- surface reaction Ni(CH3N(CH3)CH2C(CH3)O)(ads) → Ni(ads) + CH3N(CH3)CH2C(CH3)O(ads) on NiAl(100) (Al termination): rev-vdW-DF2 (remark: this method puts whole depositions too far uphill) reaction energy relative to isolated adsorbed species, without coadsorbate interactions -0.38 eV
- surface reaction Al(CH3CH(CH2)CH3)2Cl(ads) → Al(CH3CH(CH2)CH3)Cl(ads) + CH3CH(CH2)CH3(ads) on RuAl(110) with mixed Al/Ru termination: RPBE//rev-vdW-DF2 (remark: this method puts whole depositions too far uphill) reaction energy relative to isolated adsorbed species, without coadsorbate interactions -0.24 eV
- SiHF3* dissociation to SiHF2* + F* at the (111) surface of platinum: optB88-vdW//rev-vdW-DF2 (remark: not checked against measurements) reaction energy relative to isolated adsorbed species, without coadsorbate interactions 1.14 eV
- otherwise H-saturated Si(001)(2×1), reaction In(CH3)3(g) → In(CH3)2* + CH3* (dissociative adsorption) at neighbouring atoms of two dimers in one row (bare Si and bare Si), cell cross-section 2.36 nm² parallel to the surface: rev-vdW-DF2//r²SCAN+rVV10 (remark: not checked against measurements) energy of reaction, from isolated reactants to product -3.20 eV
- the reaction SiH3CH3* → SiH2CH3* + H* on Si-terminated Mo3Si(110) precovered with 3.7 N(CH3)2 per nm², 1.35 nm² cell: optB88-vdW//rev-vdW-DF2 (remark: not checked against measurements; the layer rearranges into a higher form than its reference, and a lower one may exist; the search may have missed a lower arrangement of the layer) reaction energy relative to isolated adsorbed species, without coadsorbate interactions 0.14 eV
- SiF3* dissociation to SiF2* + F* at the (100) surface of iridium: optB88-vdW//rev-vdW-DF2 (remark: not checked against measurements) reaction energy relative to isolated adsorbed species, without coadsorbate interactions 0.80 eV
- elementary step Si2H6(ads) + Br(ads) → SiH3SiH2(ads) + HBr(ads) on C54-TiSi2(131) (Si/Ti termination, axes a < b < c): optB88-vdW//rev-vdW-DF2 (remark: not checked against measurements; an adsorbate has partly split) reaction energy relative to isolated adsorbed species, without coadsorbate interactions 1.25 eV
- H transfer to the surface (Si3H8* → SiH3SiHSiH3* + H*) on the Si-terminated (112) slab of tetragonal MoSi2 with a preadsorbed I layer of 5.6 atoms nm⁻², 1.24 nm² of surface per periodic cell: optB88-vdW//rev-vdW-DF2 (remark: not checked against measurements; the surface itself rearranges; the layer rearranges into a higher form than its reference, and a lower one may exist; the search may have missed a lower arrangement of the layer) reaction energy relative to isolated adsorbed species, without coadsorbate interactions 0.14 eV
- MoF6 + SiI3 → MoF5 + SiFI3 reaction with all species adsorbed on Si-terminated Mo5Si3(110): r²SCAN+rVV10//rev-vdW-DF2 (remark: this method puts whole depositions too far uphill) reaction energy relative to isolated adsorbed species, without coadsorbate interactions -0.17 eV
- SiF4* dissociation into SiF3* and F* on Si-terminated NbSi2(10-12) with 5.2 preadsorbed Cl atoms per nm², 1.53 nm² of surface per periodic cell: r²SCAN+rVV10//rev-vdW-DF2 (remark: not checked against measurements) reaction energy relative to isolated adsorbed species, without coadsorbate interactions -0.17 eV
- hydroxylated (001) surface of anatase TiO2, bearing 4.7 terminal OH groups per square nanometre, reaction O-H* + O-Ti(NEt2)3* → (O)2Ti(NEt2)2* + HNEt2 (later ligand exchange; following O-H* + Ti(NEt2)4 → O-Ti(NEt2)3* + HNEt2; the grafted Ti is bonded to one O of the surface), cell cross-section 1.28 nm² parallel to the surface: HSE06-D3(BJ)//r²SCAN+rVV10 (remark: not checked against measurements) reaction energy to the separated products at the best site found -0.20 eV
- NH3(a) → NH2(a) + H(a) on the Mo(110) surface with a preadsorbed iodine density of 6.2 atoms/nm², 1.12 nm² of surface per periodic cell: RPBE//rev-vdW-DF2 (remark: not checked against measurements) reaction energy relative to isolated adsorbed species, without coadsorbate interactions -0.41 eV
- decomposition of surface-bound N2H4 to surface-bound NH2NH and H on Ru(0001) with 2.9 coadsorbed CH2CHCH2 per nm², 1.02 nm² of surface per periodic cell: r²SCAN+rVV10//rev-vdW-DF2 (remark: not checked against measurements) reaction energy relative to isolated adsorbed species, without coadsorbate interactions -0.97 eV
- the reaction Ti(CH3)2* → Ti(CH2)(CH3)* + H* on Si/Ti-terminated Ti5Si3(0001): optB88-vdW//rev-vdW-DF2 (remark: this method puts whole depositions too far uphill; the program warned about an electronic state) reaction energy relative to isolated adsorbed species, without coadsorbate interactions -0.85 eV
- conversion of adsorbed CH2CCH(CH2)O and adsorbed oxygen into adsorbed CH2CH(O)CCH and adsorbed OH on Rh(100): r²SCAN+rVV10//rev-vdW-DF2 (remark: not checked against measurements) reaction energy relative to isolated adsorbed species, without coadsorbate interactions -0.39 eV
- otherwise H-passivated Ge(110) surface, reaction Si2H5* + H* → SiH2* + SiH4(g) (elimination from an adsorbed fragment; the group's SiH3 leaves with the other site's H) at two bonded surface atoms (Ge-Si2H5 and Ge-H), cell cross-section 1.36 nm² parallel to the surface: RPBE//r²SCAN+rVV10 (remark: not checked against measurements) reaction energy to the separated products at the best site found 1.21 eV
- dissociation of adsorbed CH2CHCH2 into adsorbed CH2CHCH and H on the Co/Si-terminated CoSi2(110) surface: rev-vdW-DF2 (remark: not checked against measurements) reaction energy relative to isolated adsorbed species, without coadsorbate interactions -0.18 eV
- reaction Hf(NH2)CpCl* → HfCp(NH)Cl* + H* on Hf/N-terminated HfN(100): optB88-vdW//rev-vdW-DF2 (remark: this method puts whole depositions too far uphill) reaction energy relative to isolated adsorbed species, without coadsorbate interactions -0.49 eV
- reaction Al(hfac)Cl2* → Al(hfac)Cl* + Cl* on Al/Cu-terminated η2-CuAl(001) (axes b < c < a), hfac: hexafluoroacetylacetonate: r²SCAN+rVV10//rev-vdW-DF2 (remark: this method puts whole depositions too far uphill) reaction energy relative to isolated adsorbed species, without coadsorbate interactions -0.27 eV
- low-cristobalite SiO2(101) carrying 4.9 single (Q³) SiOH groups per 100 Å², reaction O-AlMeCl* + H → O-AlMe* + HCl (ligand's removal by a hydrogen atom; following O-H* + AlMe2Cl → O-AlMeCl* + CH4; the grafted Al is bonded to one O and one OH of the surface), calculated in a cell of 1.63 square nanometers: RPBE//r²SCAN+rVV10 (remark: not checked against measurements) energy of the separated products relative to the separated reactants 0.53 eV, pre-desorption reaction energy E_rxn (vs. separated reactants) 0.53 eV, E_des of the gas-phase product -0.01 eV
- amorphous GeSe2 network, reaction Se-Se + HBr → Se-Br + H-Se of one molecule with one Se-Se bond, at one 2.41 Å bond picked for a low transition state, with the attacked Se bonded to 1 Ge and 1 Se, and the leaving Se to 1 Ge and 1 Se at an angle of 86° to the bond: rev-vdW-DF2 on r²SCAN+rVV10 geometries (remark: the same calculation in r2SCAN+rVV10 missed its lab check on reaction energies; a learned potential made the glass) energy of the product minus that of the free molecule plus the empty glass 0.48 eV
- amorphous Si3N4 with 4.3 NH2 and 4.3 NH per nm², etch step (*N)3Si(NH2) + HCl(g) → (*N)2SiCl(NH2) + *NH (HCl breaking the Si-N back bond), at a site where one Si atom starts bonded to N at 1.73, N at 1.73, N at 1.79, N at 1.79 Å, 1.16 nm² cell: ωB97M-V//r²SCAN+rVV10 (remark: not checked against measurements; its edge-sharing tetrahedra may be unusually reactive; one patch of a glass that a learned potential made; one site of one small amorphous model; the surface is metastable, as it has a lower form) reaction energy referenced to the separated reactants 0.32 eV
- reaction Ni(CH2CHCH2)(Cp)* + O* → Ni(Cp)* + CH2CHCH2O* on Ni(111): optB88-vdW//rev-vdW-DF2 (remark: this method puts whole depositions too far uphill) reaction energy relative to isolated adsorbed species, without coadsorbate interactions -0.91 eV
- amorphous SnO2 network, reaction Sn-O + NH3 → Sn-NH2 + H-O of one molecule with one Sn-O bond, single 2.01 Å bond picked for low TS energy, attacked Sn 6-fold coordinated by O, leaving O 3-fold coordinated by Sn with its other bonds at 132° and 138° to this one: r²SCAN+rVV10 (remark: this method missed its lab check on reaction energies; a learned potential made the glass; other bonds change too; the search is unsure in glasses with a metal; the attacked bond doesn't fully break) energy of the product minus that of the free molecule plus the empty glass -0.41 eV
- reaction Ni(cyclo[C(CHCH3)CHCHCHCH])(EtCp)* → Ni(EtCp)* + cyclo[C(CHCH3)CHCHCHCH]* on Al-terminated Ni2Al3(10-11): optB88-vdW//rev-vdW-DF2 (remark: this method puts whole depositions too far uphill) reaction energy relative to isolated adsorbed species, without coadsorbate interactions -0.86 eV
- reaction TaH3Cp2* → TaH3(Cp)* + (Cp)* on N-terminated ε-TaN(10-11): r²SCAN+rVV10//rev-vdW-DF2 (remark: this method puts whole depositions too far uphill; an adsorbate's ring lies on the surface, and has nearly left its metal) reaction energy relative to isolated adsorbed species, without coadsorbate interactions -2.21 eV
- hydroxylated tetragonal SrTiO3(001), SrO-terminated, with 3.3 OH bridging two Sr and 3.3 lattice OH per nm², etch step *Sr + *OH + HF(g) + HF(g) → *Sr-F + HF(g) + H2O(g) (HF turning OH into H2O, with a second HF as the proton's relay, with its F going to Sr), simulation cell with a 1.21 nm² cross-section parallel to the surface: ωB97M-V//r²SCAN+rVV10 (remark: not checked against measurements; other bonds change too; the surface is metastable, as it has a lower form) net reaction energy including product desorption, relative to the separated reactants -0.07 eV, energy of the adsorbed product state with respect to the separated reactants -2.87 eV